Computed values

* otherwise H-terminated 4H-SiC(0001) with bilayer steps, reaction SiCl4(g) → SiCl3* + Cl* (dissociative adsorption) at two neighbouring atoms of a step's edge (bare C and bare C), cell cross-section 2.62 nm² parallel to the surface: rev-vdW-DF2//r²SCAN+rVV10 (remark: not checked against measurements) adsorption energy before reaction (negative if bound) -0.35 eV, overall reaction energy, from the separated reactants to the product -1.37 eV
* polar orthorhombic (Pca21) Hf0.5Zr0.5O2 with Nb on 12.5% of the cation sites and compensating vacancies on 3.12% of the cation sites, stress-free, one quasi-random Zr14Hf13Nb4O64 cell, lowest unconstrained path found for polarization reversal in 32 formula units: HSE06 on r²SCAN+rVV10 geometries calculated band gap (at the transition state) 4.63 eV
* cubic AlP, point defect Y_Al, zero net charge: DFT (r2SCAN) nearest-neighbor Y–P distance (4 P atoms) 2.65 Å, Y–P bond-stretching force constant (4 nearest P neighbours) 7.5 eV/Å²
* gas-phase ion-pair formation e⁻ + GaMe2(nBu) → GaMe(nBu)⁺ + CH3⁻ + e⁻: B2GP-PLYP-D3(BJ)//ωB97X-D3(BJ) (remark: not checked against measurements) reaction threshold energy from thermochemistry at 0 K 8.76 eV
* 2H-MoTe2 (P63/mmc) with Re on 4.17% of the Mo sites (5.4×10²⁰ cm⁻³), bulk layered crystal, periodic array of neutral dopants, at the undoped r2SCAN+rVV10 lattice, site symmetry mm2, no spin-orbit coupling: LAK on r²SCAN+rVV10 geometries (remark: not checked against measurements; another form is close in energy, and other methods may prefer it) total magnetization per dopant atom 1 μ_B, local magnetic moment of Re 0.73 μ_B, magnetic moment on the atoms neighboring Re -0.06 μ_B
* hydroxylated monoclinic-phase ZrO2 (-111), bridging OH site density 4.5 per nm², reaction OH* + EtSH → SEt* + H2O (surface group's replacement), cell cross-section 1.33 nm² parallel to the surface: ωB97M-V//r²SCAN+rVV10 (remark: not checked against measurements; the product isn't quite the equation's) E_rxn (separated products vs. separated reactants) -0.21 eV, pre-desorption reaction energy, from separated reactants to adsorbed products -1.25 eV, E_des of the gaseous product 1.04 eV
* SiH(NMe2)3 adsorbed on bare Cu2O(111), coverage 0.81 per nm², reacted: split into SiC6H18N3 (on Cu and O) and OH (with O from the surface, unbound), 1 Si-H bond opened: HSE06-D3//r²SCAN+rVV10 (remark: not checked against measurements; other products may be lower) E_ads for reactive adsorption from the gas phase (negative if exothermic) -2.94 eV
* amorphous In-Ga-Zn oxide (In:Ga:Zn = 5:1:6), In atom (bonded to 4 O and 1 H; to 5 O without the defect; 2.17 Å from the defect) at interstitial H (charge -1; as H on metal; nearest metals In at 2.1 Å, In at 2.2 Å, In at 2.2 Å, In at 2.9 Å and Zn at 2.9 Å): DFT (r2SCAN) (remark: such values missed their lab check, which had only other elements; a learned potential made the glass; usually not the lowest form at this charge) ¹¹⁵In nuclear quadrupole coupling constant (C_Q) -241 MHz, asymmetry η_Q of the quadrupole coupling tensor 0.49
* second transition state in the aqueous cleavage of the Si-C bond of Si(OH)3-C≡CH (a cluster model of a low-k film, as made or after a plasma) by HF2⁻, 3 further explicit waters, etchant at 1 mol/L, associative path; at this point: Si-C breaks: ωB97M-V/SMD//B3LYP-D4 Wiberg bond index (WBI) for the Si-C bond to the departing group 0.20, IAO partial charge of the central Si 1.93 e, leaving C atom charge (IAO) -0.56 e
* zinc-blende BP (space group F-43m), point defect Al_B, neutral, defect concentration 1 × 10²⁰ cm⁻³: PBEsol (partly with r²SCAN force constants) + T-matrix and Boltzmann transport (remark: the same calculation in r2SCAN missed its lab check) lattice thermal conductivity at room temperature with defect scattering from the mass difference only 375 W/m·K, lattice thermal conductivity κ_L at room temperature including only the force-constant perturbation of the defect 256 W/m·K
* gas-phase negative ion formation via e⁻ + IrCl(NH2) → Ir(NH2)⁻ + Cl: CCSD(T)//ωB97X-D3(BJ) (remark: not checked against measurements; a ground state's spin is unsure; spin-contaminated) reaction threshold energy from thermochemistry at 0 K 2.80 eV
* β-Si3N4, point defect H_i, ground-state configuration in each charge state: hybrid DFT (HSE06) (remark: not checked against measurements) lowest of the three principal elastic dipole components, charge -1, Fermi level pinned to the VBM (positive = lattice dilation) 3.0 eV, intermediate principal value of the force dipole tensor (elastic dipole, positive for dilation of the crystal) in the -1 charge state, E_F at the valence band top 4.7 eV, largest principal value of the elastic dipole tensor in charge state -1 with the Fermi level at the VBM (positive for lattice expansion) 12.2 eV
* gas-phase reaction NbF2 → NbF + F: a collision-limit estimate on r²SCAN-D4//PBE0-D3(BJ) (remark: not checked against measurements) log10 of an upper bound on the high-pressure rate constant in s⁻¹ at 200 °C -54.2, log10 of an upper bound on the high-pressure rate constant in s⁻¹ at 300 °C -41.8, log10 of an upper bound on the high-pressure rate constant in s⁻¹ at 400 °C -33.2
* InP (indium phosphide) (space group F-43m), Bi substituting for P at the (111) coherent twin boundary, rotational twin, charge state 0: r²SCAN (VASP) relaxation volume far from the fault 19.2 Å³
* product complex of the gas-phase reaction HfCp2Cl2 + SiH(NH2)3 → HfHCpCl2 + Si(NH2)3(cyclo[CHCHCHCHCH]), singlet; second reactant: a molecular model of a hydride on nitride; surface modeled: silicon nitride: r²SCAN-D4//ωB97X-D3(BJ) (remark: not checked against measurements) ΔH(298 K) relative to separated reactants 62.6 kJ/mol
* capacitor stack at 0 V (film: wurtzite Ga0.67Sc0.33N (0001), both electrodes: N-terminated MoN (0001)), single-domain ordered alloy film of 8 cation planes, less abundant cation in zigzag chains, atomically sharp contacts to NiAs-type MoN strained to the film: RPBE on r²SCAN+rVV10 geometries (remark: the same calculation in HSE06 missed its lab check; an electrode reconstructed) electron barrier Φ_e at the interface with negative bound polarization charge 2.63 eV, electron Schottky barrier height with polarization pointing toward the interface 2.41 eV, hole barrier height for polarization directed away from the interface 0.53 eV, hole Schottky barrier height with polarization pointing toward the interface 0.75 eV
* a-HfO2 with an OH site density of 6.7 sites/nm², reaction Hf(NMe2)4 → HfC8H24N4(H)* (in which the surface's O-H bond parts, with what it took from the surface in brackets; Hf(NMe2)4 = tetrakis(dimethylamido)hafnium) at a full inhibitor layer of pivalic acid (bound by tBuCOOH + OH* → C5H9O2* + H2O; 3.3 per nm²), less one molecule per cell,, 1.19 nm² supercell, gas pressure 10 Pa: transition-state theory on ωB97M-V//r²SCAN+rVV10 (remark: not checked against measurements; an unconfirmed saddle; one patch of a glass that a learned potential made; with estimated vibrations) log k (base 10, k in s⁻¹) for the surface reaction from the adsorbed state at 250 °C 1.6
* free-standing (100) film of 6 cation layers cut from body-centred tetragonal (P42/mnm) GaN, indices in the a, b, c = 5.5, 5.5, 3.2 Å setting, adsorbate-free: one-shot HSE06 on r²SCAN+rVV10 orbitals and geometries (remark: this method missed its lab check; the k-mesh can miss a band edge) ionization energy (IE) from the bulk VBM to the mean vacuum level of the two faces 6.48 eV
* D022 Al3Nb(112) / 4 atomic planes of hcp Ru(0001) / D022 Al3Nb(112) junction, written from the bottom layer up, lattice-matched with 3:13:3 surface cells, strains up to 2.7%, close-packed rows misoriented by 19° at the lower interface and 19° at the upper, upper lead in the same crystal orientation as the lower: PBEsol + Landauer transport (remark: the same calculation in r2SCAN missed its lab check on sharp joins of pure metals; an idealized interface; sensitive to the cell, as the crystal has few channels) Sharvin-corrected specific resistance 9.50 fΩ m², electron reflection coefficient R (mean) 49.8 %, G/A (Landauer) 0.05246 ×10¹⁵ S/m²
* gas-phase negative ion formation via e⁻ + MoF2(OH) → MoF(OH)⁻ + F: B2GP-PLYP-D3(BJ)//ωB97X-D3(BJ) (remark: not checked against measurements; a ground state's spin is unsure) reaction threshold energy from thermochemistry at 0 K 4.57 eV
* bare W(110), C atom (in C2H5; bonded to 2 H and C, and to 3 W of the surface) of reacted EtI (split into C2H5 (on W) and I (on W)), coverage 0.88 per nm²: r²SCAN on r²SCAN+rVV10 geometries (remark: other products may be lower) C Bader charge (ground state) -0.52 e, Bader charge on core-ionised C, counting the hole's positive charge -1.23 e, increase in the adsorbate's Bader electron population with the core hole (an overestimate of the charge transfer) 0.70
* a-MoO3 surface (4.1 OH nm⁻²) representing the native oxide of molybdenum, reaction O-H* + Ru(tmm)(CO)3 → O-Ru(CO)3(tmm·H)* (Ru(tmm)(CO)3 = tricarbonyl(trimethylenemethane)ruthenium) at a full inhibitor layer of 3-hexyne (bound by hexyne + H* → C6H11*; 2.7 per nm²), cell footprint 1.46 nm²: HSE06-D3(BJ)//r²SCAN+rVV10 (remark: not checked against measurements; a structure isn't fully relaxed; from a constrained structure, not a true saddle; one patch of a glass that a learned potential made) TS energy relative to separated reactants 1.39 eV, energy barrier with respect to the adsorbed state 1.94 eV, E_TS(inhibited) − E_TS(uninhibited), each at its best site 1.40 eV
* V5SiB2 T2 phase, relaxed using the r2SCAN functional: HSE06 + Boltzmann transport with a constant mean free path (remark: not checked against measurements) Δρ_⊥/ρ_0 (orbital, averaged over three axes, Bλ = 100 T·nm) 1.8 %, Δρ_⊥/ρ_0 (orbital, averaged over three axes, Bλ = 1000 T·nm) 54 %, longitudinal orbital MR (three-axis average, field × mean free path = 100 T nm) 0.60 %, longitudinal orbital MR (three-axis average, field × mean free path = 1000 T nm) 11 %
* aqueous scission of the silicon–nitrogen bond in Si(CH3)(OH)2-NHSiH3 (a molecular model for SiCN) by HF in the presence of H3O⁺, 3 more waters included explicitly, 1 mol dm⁻³ etchant with its components already associated, proceeds associatively: r²SCAN-D4/SMD//B3LYP-D4 (remark: this method missed its lab check; ωB97M-V's Si-N barriers are far below those from measured etch rates) activation free energy at 25 °C (largest rise from the reactants or any earlier minimum) 23.2 kJ/mol, log10 of the per-bond transition state theory rate in s⁻¹ at 25 °C with 1 M preformed etchant complex 8.7